Computed values

Task: estimate the PBEsol result for Ir80B20 in the amorphous state (quenched from the melt) (remark: a learned potential made the glass).
Answer: typical distance from B to the nearest B 3.13 Å, typical distance from B to the nearest Ir 2.10 Å and typical distance from Ir to the nearest Ir 2.61 Å

Task: estimate the PBEsol result for randomly distributed substitutional B on Si sites in MoSi2 (I4/mmm) (concentration 18% on the silicon sublattice, 12.2 per 100 sites overall).
Answer: typical distance from B to the nearest B 2.80 Å, typical distance from B to the nearest Mo 2.42 Å, typical distance from B to the nearest Si 2.44 Å, typical distance from Mo to the nearest Mo 3.08 Å, typical distance from Mo to the nearest Si 2.52 Å and typical distance from Si to the nearest Si 2.56 Å

Q: What does PBEsol give for randomly placed interstitial B atoms in Rh (Fm-3m) (5.8 per 100 lattice sites)?
A: The typical distance from B to the nearest B is 3.56 Å, the typical distance from B to the nearest Rh is 2.02 Å and the typical distance from Rh to the nearest Rh is 2.61 Å.

Task: estimate the PBEsol result for randomly located boron interstitial defects (B_i) in Mo (Im-3m) (12.0 for every 100 atomic sites of the perfect crystal).
Answer: typical distance from B to the nearest B 3.13 Å, typical distance from B to the nearest Mo 2.03 Å and typical distance from Mo to the nearest Mo 2.60 Å

Q: What does PBEsol give for randomly located boron interstitial defects (B_i) in W (Im-3m) (3.0 for every 100 atomic sites of the perfect crystal)?
A: The typical distance from B to the nearest B is 5.16 Å, the typical distance from B to the nearest W is 1.98 Å and the typical distance from W to the nearest W is 2.70 Å.